Simulation summary

When interstitial O near the interface of monoclinic HfO2(001) on amorphous SiO2 (2.3 Å into the monoclinic HfO2 from interface 2, bonded to 3 Hf at charge 0, bonded to 3 Hf at charge -2) is calculated with HSE (remark: one site in one model; the defect moves or rebonds away from this site; this method missed its lab check), the isotropic O-17 hyperfine coupling constant of the atom with the largest spin density, charge state -1 is -62.3 MHz.